Computed values

| Crystal | Symmetry | Case | Functional | Remark | Result |
|---|---|---|---|---|---|
| H-covered Ge(001)-2×1 | - | reaction PH3(g) + H* → PH2* + H2(g) (exchange with a surface group; the two bonds swap partners) at a surface Sn atom next to Ge, 2.56 nm² cell | rev-vdW-DF2//r2SCAN+rVV10 | not checked against measurements | adsorption energy before reaction (negative if bound) -0.17 eV; reaction energy (from the separated reactants to the separated products) -0.47 eV; reaction energy (from the separated reactants to the adsorbed products, before desorption) -0.51 eV; desorption energy of the gaseous product 0.04 eV |
| hexagonal Co | P6_3/mmc | Ag replacing Co at the 1/3⟨11-20⟩(0001) edge dislocation, Burgers vector b = 1/3⟨11-20⟩, dislocation line ∥ ⟨1-100⟩, glide plane (0001), defect spacing along the line 8.7 Å | RPBE | the same calculation in r2SCAN missed its lab check in other metals | binding energy to the dislocation (positive if they attract) 0.54 eV |
| N on O's site in amorphous In-Ga oxide (In:Ga = 1:1) | - | charge -1, as a nitride ion, with N bonded to Ga at 1.87 Å, Ga at 2.01 Å, In at 2.06 Å, In at 2.28 Å | DFT (r2SCAN) | a learned potential made the glass | highest harmonic wavenumber of the defect's atoms, with the host held 750 cm-1; Bader charge of that N -1.57 e |
| pristine (100) surface of TiN | - | reaction Zr(NMe2)4 → C8H23N4Zr* + H* (by C-H scission, on the surface's metal atoms; Zr(NMe2)4 = tetrakis(dimethylamido)zirconium) at a full inhibitor layer of bis(dimethylamino)dimethylsilane (bound by SiMe2(NMe2)2 → SiC4H12N* + C2H6N*; 1.1 per nm²), less one molecule per cell,, supercell area 1.78 nm², p_gas = 10 Pa | transition-state theory on optB88-vdW//r2SCAN+rVV10 | not checked against measurements; assumes that the H is carried off; its electronic state is in doubt; with estimated vibrations | log10 of the net rate per site in s⁻¹, ignoring competing reactions (150 °C) -3.8; log10 of the net rate per site in s⁻¹, ignoring competing reactions (250 °C) -0.6; log10 of the net rate per site in s⁻¹, ignoring competing reactions (350 °C) 1.6 |
| a-In–Ga–Zn–O with cation ratio In:Ga:Zn = 2:1:1 | - | O atom (bonded to 2 In and 1 Ga; to 2 In, 1 Ga and 1 Zn without the defect; 3.11 Å from the defect) at an O vacancy holding one H (charge -1; as H on metal; the missing O was bonded to 2 Ga and 1 Zn; nearest metals Ga at 1.7 Å, Ga at 1.9 Å, Zn at 2.4 Å, Ga at 2.6 Å and Ga at 3.7 Å) | HSE06 on r2SCAN geometries | such values missed their lab check; a learned potential made the glass; the structure isn't a minimum in HSE06; metals trap two of the electrons, and in HSE06 such forms are almost never as stable as charge +1 | quadrupole coupling C_Q of ¹⁷O 5.61 MHz |
| amorphous Ga2O3 | - | O atom (neighbours Ga at 1.80 Å (which has 4 O), Ga at 1.81 Å (5 O), Ga at 1.89 Å (4 O); 2.72 Å from the defect) at an O vacancy (charge +1; the missing O was bonded to 3 Ga; nearest metals Ga at 1.7 Å, Ga at 1.9 Å, Ga at 2.4 Å, Ga at 3.3 Å and Ga at 3.6 Å) | LAK on r2SCAN geometries | not checked against measurements; a learned potential made the glass; this form is never the stable one in HSE06 | isotropic ¹⁷O hyperfine coupling -64.2 MHz; principal ¹⁷O hyperfine value (smallest in size) -56.3 MHz; principal ¹⁷O hyperfine value (middle in size) -56.6 MHz; principal ¹⁷O hyperfine value (largest in size) -79.8 MHz |
| Al cluster of 3 atoms on the hydroxylated α-Al2O3(0001) surface, with 15.3 bridging OH per nm² | - | - | r2SCAN+rVV10 | this method missed its lab check; reactions weren't searched for, so a lower one may exist | energy of a form that breaks surface bonds, relative to the lowest intact form -1.99 eV |
| reaction AlH(N(CH3)2)2* → AlH(N(CH3)2)* + N(CH3)2* on Al-terminated Al3Ti(110) | - | - | harmonic transition-state theory on RPBE//rev-vdW-DF2 | - | log10 of the forward rate constant in s⁻¹ (200 °C) 4.4; log10 of the forward rate constant in s⁻¹ (300 °C) 6.1; log10 of the forward rate constant in s⁻¹ (400 °C) 7.3; log10 of the backward rate constant in s⁻¹ (300 °C, per site at unit coverages) 6.7; log10 of the reaction probability per collision from the gas (300 °C) -1.1 |